Calculated properties

[a fit to the RPA's screening (on r²SCAN's bands)] niobium pentoxide (Nb2O5) (#5): inverse range of the screening = 1.44 Å⁻¹
[a fit to the RPA's screening (on r²SCAN's bands)] bismuth tungstate (Bi2WO6) (#12): inverse range of the screening = 1.35 Å⁻¹
[a fit to the RPA's screening (on r²SCAN's bands)] Al3O3N (R-3m): inverse range of the screening = 1.47 Å⁻¹
[a fit to the RPA's screening (on r²SCAN's bands)] CuAlSeS (#24): inverse range of the screening = 1.26 Å⁻¹
[a fit to the RPA's screening (on r²SCAN's bands)] Y2Hf2O5S2 (#139): inverse range of the screening = 1.35 Å⁻¹
[a fit to the RPA's screening (on r²SCAN's bands)] La2Sn2O7 (Fd-3m): inverse range of the screening = 1.42 Å⁻¹
[a fit to the RPA's screening (on r²SCAN's bands)] Li4GaSbO6 (C2): inverse range of the screening = 1.44 Å⁻¹
[a fit to the RPA's screening (on r²SCAN's bands)] Y4Hf3O12 (P-1): inverse range of the screening = 1.44 Å⁻¹